r2SCAN+rVV10 gives Sm2SeCl4 (space group C2/c) an n-type DOS effective mass of 7.7 m0, an effective density of states for electrons at T = 300 K of 5.4e+20 cm⁻³, an energy separation between the two lowest conduction bands of 0.00 eV, a hole mass of 2.1 m0, a valence-band density-of-states effective mass of 6.2 m0 and an effective density of states in the valence band at 300 K of 3.9e+20 cm⁻³.
r2SCAN predicts that filled skutterudite SrRu₄P₁₂ has a real part ε_1 of the complex permittivity for 633 nm light of 14 and an optical dielectric constant (imaginary part, 633 nm) of 4.1.
r2SCAN gives CrBe12 (space group I4/mmm) a number of electrons outside the atoms per formula unit of 13.34.
r2SCAN gives HfAgZn₄ (space group P4/mmm) (remark: metallic, and in good metals electrons carry most of the heat) an electronic thermal conductivity at 300 K from the Wiedemann–Franz law (PBEsol) of 50 W m⁻¹ K⁻¹, a Pugh's ductility index (B/G) of 2.25, a longitudinal elastic wave velocity (v_l) of 4.23 km s⁻¹, a shear sound velocity of 2.23 km s⁻¹, an average sound speed v_avg of 2.49 km s⁻¹, a Debye temperature (Θ_D) of 297 K and a glass limit of κ_lat of 0.77 W m⁻¹ K⁻¹.
r2SCAN gives HfGe (space group Pnma) an avg. Bader vol. (Hf) of 15.1 Å^3 and an avg. Bader vol. (Ge) of 21.2 Å^3.
r2SCAN gives Ba₃In₂GeSi (space group Imm2) a C44 of 19.3 GPa, a C55 of 14.1 GPa and a C66 of 28.1 GPa.
r2SCAN predicts that CaPd2AsP (space group I4mm) has an absorption cross section per unit volume of a small sphere in water from 400 to 700 nm of 18 μm²/μm³ and an absorption cross section per unit volume of a small sphere in water from 700 to 1350 nm of 10 μm²/μm³.
r2SCAN gives NASICON-type NaSn₂(PO₄)₃ (space group R-3) an occupation n_5s per Sn atom of 0.6, a centre of gravity of the occupied Sn 5s states with respect to the top of the valence band of -8.21 eV, an occupation n_5p per Sn atom of 0.9, a centre of gravity of the occupied Sn 5p states with respect to the top of the valence band of -5.59 eV, an occupation n_3p per P atom of 1.0 and a centre of gravity of the occupied P 3p states with respect to the top of the valence band of -4.89 eV.
r2SCAN predicts that Hf₃Sn (space group I4/mmm) has a reflectance at a wavelength of 450 nm of 52 %, a reflectance at a wavelength of 550 nm of 47 %, a reflectance at a wavelength of 633 nm of 50 % and a reflectance at a wavelength of 650 nm of 50 %.
r2SCAN predicts that Zr₂PdZn₁₆ (space group R3m) has a density of states at the Fermi level of 0.29 per eV per atom.
r2SCAN gives Li₂Ag₂Al (space group C2/m) an ε″ (interband, 0.5 eV) of 28, an ε″ (interband, 0.75 eV) of 14, an ε″ (interband, 1 eV) of 8.5, an ε″ (interband, 1.25 eV) of 6.8, an ε″ (interband, 1.5 eV) of 6.6 and an ε″ (interband, 2 eV) of 6.0.
r2SCAN predicts that ZrCoRhSn (space group F-43m) has an average Bader charge of Zr of 1.56 e, an average Bader charge of Co of -0.31 e, an average Bader charge of Rh of -1.29 e and an average Bader charge of Sn of 0.03 e.
r2SCAN+rVV10 gives C₈H₁₃CuN₅O₇ (space group P-1) an effective density of states in the valence band at 300 K of 8.9e+20 cm⁻³, an energy offset ΔE to the next same-spin valence band of 0.00 eV and an energy separation between the spin-up and spin-down valence-band maxima of 0.07 eV.
r2SCAN gives ZrPdGa (space group P-6m2) an occupation n_4d per Zr atom of 2.9, a centroid of the occupied Zr 4d PDOS (E_F = 0) of -2.22 eV, an occupation n_4d per Pd atom of 9.2, a centroid of the occupied Pd 4d PDOS (E_F = 0) of -3.55 eV, an occupation n_4s per Ga atom of 1.2 and a centroid of the occupied Ga 4s PDOS (E_F = 0) of -6.65 eV.
r2SCAN predicts that Sc₃CuN (space group Cmcm) has a Cu local moment of 0.05 Bohr magnetons.
r2SCAN gives NpCm₂N₄ (space group Pbam) a mean atomic volume of 14.8 A^3/atom.